Relaxed structures from a DFT study of atomic N adsorbed on fluorinated anatase TiO2(001), with 4.7 terminal F per nm²

They can include metastable forms and reference structures, such as a clean host or a free molecule. Learned potentials proposed many of the starting structures, and made any amorphous part.

A slab (F12NO66Ti36, net moment 1 μB), relaxed in r2SCAN+rVV10 with the first 57 atoms held:
115
Lattice="11.3252 0 0 0 11.3252 0 0 0 27" pbc="T T F"
F 3.768 4.335 5.008
F 7.544 4.325 5
F 11.319 4.337 5.009
F 3.769 6.906 5.009
F 7.546 6.896 5.016
F 11.319 6.907 5.008
O 3.77 1.609 5.82
O 7.545 1.607 5.821
O 11.318 1.609 5.819
O 3.769 9.633 5.819
O 7.543 9.63 5.817
O 11.322 9.633 5.818
Ti 3.769 3.296 6.407
Ti 7.545 3.295 6.405
Ti 11.319 3.296 6.407
Ti 3.769 7.946 6.407
Ti 7.545 7.944 6.408
Ti 11.32 7.946 6.406
Ti 3.769 11.283 6.59
Ti 7.544 11.28 6.59
Ti 11.319 11.283 6.589
O 1.882 3.5 6.858
O 5.658 3.503 6.857
O 9.432 3.503 6.857
O 1.882 7.74 6.858
O 5.657 7.74 6.858
O 9.433 7.743 6.859
O 1.882 11.284 6.949
O 5.657 11.283 6.949
O 9.432 11.28 6.949
O 3.77 3.715 8.383
O 7.545 3.715 8.383
O 11.32 3.714 8.383
O 3.77 7.529 8.384
O 7.545 7.529 8.384
O 11.32 7.528 8.384
O 3.769 11.283 8.504
O 7.545 11.282 8.504
O 11.319 11.285 8.504
Ti 1.884 3.74 8.813
Ti 5.659 3.74 8.813
Ti 9.433 3.74 8.813
Ti 1.882 7.504 8.814
Ti 5.657 7.505 8.814
Ti 9.433 7.505 8.814
Ti 1.882 11.285 8.899
Ti 5.657 11.286 8.899
Ti 9.432 11.286 8.899
O 1.883 5.622 9.229
O 5.657 5.622 9.229
O 9.433 5.622 9.229
O 1.882 1.847 9.27
O 5.657 1.847 9.27
O 9.431 1.847 9.27
O 1.881 9.396 9.271
O 5.657 9.396 9.271
O 9.433 9.396 9.272
O 1.931 3.746 10.795
O 5.658 3.737 10.808
O 9.387 3.746 10.795
O 1.905 7.494 10.834
O 5.659 7.506 10.846
O 9.412 7.494 10.834
O 1.855 11.284 10.875
O 5.659 11.289 10.853
O 9.461 11.285 10.875
Ti 1.842 1.864 11.207
Ti 5.659 1.866 11.204
Ti 9.475 1.864 11.208
Ti 1.949 5.623 11.233
Ti 5.658 5.634 11.243
Ti 9.367 5.623 11.232
Ti 1.858 9.371 11.291
Ti 5.658 9.387 11.29
Ti 9.457 9.371 11.291
O 3.765 1.837 11.601
O 7.552 1.838 11.601
O 11.321 1.934 11.572
O 11.321 5.519 11.618
O 3.792 5.566 11.664
O 7.525 5.565 11.663
O 11.32 9.331 11.682
O 3.767 9.421 11.718
O 7.549 9.421 11.718
O 5.658 1.883 13.167
O 1.866 2.016 13.165
O 9.45 2.016 13.165
O 5.658 5.529 13.223
O 1.913 5.588 13.198
O 9.403 5.587 13.198
O 5.658 9.639 13.245
O 1.876 9.452 13.276
O 9.439 9.452 13.277
Ti 3.761 1.893 13.488
Ti 7.556 1.893 13.488
Ti 11.32 5.502 13.478
Ti 11.321 2.092 13.587
Ti 3.785 5.263 13.68
Ti 7.53 5.263 13.679
Ti 3.762 9.829 13.684
Ti 7.554 9.829 13.685
Ti 11.32 9.442 13.792
N 11.32 0.099 13.961
F 11.32 7.347 13.994
O 3.689 0.214 14.203
O 7.626 0.215 14.203
O 3.79 3.581 14.233
O 7.525 3.581 14.233
O 11.32 3.873 14.198
O 11.324 0.822 15.042
F 3.765 6.258 15.116
F 7.551 6.261 15.113
F 3.826 8.85 15.128
F 7.488 8.853 15.131
F 11.323 9.362 15.548

A slab (F12NO66Ti36, net moment 1 μB), relaxed in r2SCAN+rVV10 with the first 57 atoms held:
115
Lattice="11.3252 0 0 0 11.3252 0 0 0 27" pbc="T T F"
F 3.768 4.335 5.008
F 7.544 4.325 5
F 11.319 4.337 5.009
F 3.769 6.906 5.009
F 7.546 6.896 5.016
F 11.319 6.907 5.008
O 3.77 1.609 5.82
O 7.545 1.607 5.821
O 11.318 1.609 5.819
O 3.769 9.633 5.819
O 7.543 9.63 5.817
O 11.322 9.633 5.818
Ti 3.769 3.296 6.407
Ti 7.545 3.295 6.405
Ti 11.319 3.296 6.407
Ti 3.769 7.946 6.407
Ti 7.545 7.944 6.408
Ti 11.32 7.946 6.406
Ti 3.769 11.283 6.59
Ti 7.544 11.28 6.59
Ti 11.319 11.283 6.589
O 1.882 3.5 6.858
O 5.658 3.503 6.857
O 9.432 3.503 6.857
O 1.882 7.74 6.858
O 5.657 7.74 6.858
O 9.433 7.743 6.859
O 1.882 11.284 6.949
O 5.657 11.283 6.949
O 9.432 11.28 6.949
O 3.77 3.715 8.383
O 7.545 3.715 8.383
O 11.32 3.714 8.383
O 3.77 7.529 8.384
O 7.545 7.529 8.384
O 11.32 7.528 8.384
O 3.769 11.283 8.504
O 7.545 11.282 8.504
O 11.319 11.285 8.504
Ti 1.884 3.74 8.813
Ti 5.659 3.74 8.813
Ti 9.433 3.74 8.813
Ti 1.882 7.504 8.814
Ti 5.657 7.505 8.814
Ti 9.433 7.505 8.814
Ti 1.882 11.285 8.899
Ti 5.657 11.286 8.899
Ti 9.432 11.286 8.899
O 1.883 5.622 9.229
O 5.657 5.622 9.229
O 9.433 5.622 9.229
O 1.882 1.847 9.27
O 5.657 1.847 9.27
O 9.431 1.847 9.27
O 1.881 9.396 9.271
O 5.657 9.396 9.271
O 9.433 9.396 9.272
O 1.852 3.741 10.8
O 5.688 3.741 10.8
O 9.432 3.74 10.804
O 1.873 7.497 10.841
O 5.667 7.497 10.841
O 9.432 7.502 10.85
O 1.874 11.287 10.863
O 5.665 11.287 10.863
O 9.432 11.289 10.857
Ti 1.888 1.867 11.196
Ti 5.652 1.867 11.197
Ti 9.432 1.866 11.197
Ti 1.86 5.627 11.239
Ti 5.68 5.627 11.239
Ti 9.432 5.63 11.253
Ti 1.911 9.376 11.298
Ti 5.628 9.376 11.298
Ti 9.432 9.38 11.295
O 7.546 1.849 11.597
O 11.319 1.849 11.596
O 3.77 1.861 11.572
O 3.77 5.541 11.61
O 7.552 5.574 11.681
O 11.313 5.574 11.681
O 3.769 9.399 11.676
O 7.543 9.409 11.727
O 11.321 9.409 11.728
O 1.887 1.945 13.155
O 5.652 1.946 13.156
O 9.432 1.906 13.16
O 1.879 5.543 13.22
O 5.66 5.542 13.22
O 9.432 5.468 13.225
O 1.892 9.539 13.27
O 5.647 9.539 13.27
O 9.432 9.633 13.25
Ti 3.769 1.828 13.493
Ti 7.543 1.885 13.497
Ti 11.322 1.885 13.497
Ti 3.77 5.606 13.561
Ti 7.553 5.244 13.672
Ti 11.312 5.244 13.672
Ti 0.002 9.84 13.689
Ti 7.537 9.84 13.689
F 3.772 7.488 13.785
Ti 3.77 9.653 13.803
O 3.77 0.137 14.056
O 0.028 0.222 14.234
O 7.512 0.222 14.234
O 0.01 3.564 14.25
N 3.77 3.674 14.23
O 7.531 3.564 14.25
F 7.547 6.272 15.083
F 11.317 6.272 15.083
F 7.572 8.849 15.125
F 11.292 8.85 15.126
O 3.77 4.53 15.197
F 3.768 9.28 15.519

A slab (F12NO66Ti36, net moment 3 μB), relaxed in r2SCAN+rVV10 with the first 57 atoms held:
115
Lattice="11.3252 0 0 0 11.3252 0 0 0 27" pbc="T T F"
F 3.768 4.335 5.008
F 7.544 4.325 5
F 11.319 4.337 5.009
F 3.769 6.906 5.009
F 7.546 6.896 5.016
F 11.319 6.907 5.008
O 3.77 1.609 5.82
O 7.545 1.607 5.821
O 11.318 1.609 5.819
O 3.769 9.633 5.819
O 7.543 9.63 5.817
O 11.322 9.633 5.818
Ti 3.769 3.296 6.407
Ti 7.545 3.295 6.405
Ti 11.319 3.296 6.407
Ti 3.769 7.946 6.407
Ti 7.545 7.944 6.408
Ti 11.32 7.946 6.406
Ti 3.769 11.283 6.59
Ti 7.544 11.28 6.59
Ti 11.319 11.283 6.589
O 1.882 3.5 6.858
O 5.658 3.503 6.857
O 9.432 3.503 6.857
O 1.882 7.74 6.858
O 5.657 7.74 6.858
O 9.433 7.743 6.859
O 1.882 11.284 6.949
O 5.657 11.283 6.949
O 9.432 11.28 6.949
O 3.77 3.715 8.383
O 7.545 3.715 8.383
O 11.32 3.714 8.383
O 3.77 7.529 8.384
O 7.545 7.529 8.384
O 11.32 7.528 8.384
O 3.769 11.283 8.504
O 7.545 11.282 8.504
O 11.319 11.285 8.504
Ti 1.884 3.74 8.813
Ti 5.659 3.74 8.813
Ti 9.433 3.74 8.813
Ti 1.882 7.504 8.814
Ti 5.657 7.505 8.814
Ti 9.433 7.505 8.814
Ti 1.882 11.285 8.899
Ti 5.657 11.286 8.899
Ti 9.432 11.286 8.899
O 1.883 5.622 9.229
O 5.657 5.622 9.229
O 9.433 5.622 9.229
O 1.882 1.847 9.27
O 5.657 1.847 9.27
O 9.431 1.847 9.27
O 1.881 9.396 9.271
O 5.657 9.396 9.271
O 9.433 9.396 9.272
O 1.882 3.743 10.794
O 5.662 3.745 10.811
O 9.428 3.745 10.811
O 1.882 7.503 10.828
O 5.61 7.518 10.855
O 9.481 7.518 10.855
O 1.882 11.279 10.868
O 5.608 11.276 10.861
O 9.483 11.276 10.861
Ti 1.882 1.878 11.191
Ti 5.654 1.871 11.189
Ti 9.436 1.871 11.189
Ti 1.882 9.37 11.19
Ti 1.882 5.608 11.252
Ti 5.653 5.626 11.252
Ti 9.436 5.626 11.252
Ti 5.662 9.379 11.257
Ti 9.431 9.379 11.257
O -0.001 1.901 11.596
O 3.766 1.901 11.596
O 7.545 1.854 11.588
O 0.004 5.62 11.701
O 3.761 5.62 11.7
O 7.545 5.644 11.683
O 7.545 9.419 11.682
O 0.094 9.429 11.879
O 3.669 9.428 11.878
O 5.655 1.804 13.155
O 9.435 1.805 13.155
O 1.882 1.863 13.161
O 1.883 5.227 13.199
O 5.657 5.363 13.202
O 9.433 5.362 13.202
O 5.704 9.592 13.248
O 9.386 9.592 13.249
Ti 3.77 1.86 13.498
Ti 7.545 1.853 13.494
Ti 11.32 1.86 13.498
Ti 3.768 5.167 13.646
Ti 7.545 5.194 13.636
Ti 11.322 5.167 13.646
Ti 7.545 9.841 13.723
O 1.881 7.876 13.798
N 1.882 9.095 13.756
Ti 3.948 9.813 13.821
Ti 11.142 9.814 13.822
O 7.545 3.504 14.245
O 0.042 0.175 14.264
O 3.721 0.174 14.262
O 7.545 0.192 14.287
O 3.812 3.487 14.287
O 11.279 3.487 14.287
F 0.001 6.285 14.989
F 3.764 6.285 14.988
F 7.545 6.296 14.99
F 7.545 8.872 15.17
F 4.085 8.913 15.319
F 11.005 8.914 15.32
